Computed values

Compound; Symmetry; Case; Theory; Remark; IP [eV]
KMnCl3; P4/mbm; (100) surface, 10.3 Å film; DFT-r2SCAN; not the ground state; 5.9
UK2O4(001) surface; I4/mmm, no. 139; thickness t = 13.2 Å; HSE12; -; 5.1
ZnKP(11-20) surface; P6_3/mmc, no. 194; thickness t = 4.0 Å; PBEsol+D3(BJ); -; 3.1
SnPbK2As2(11-20) surface; P3m1, no. 156; thickness t = 6.3 Å; DFT-HSE06; -; 3.6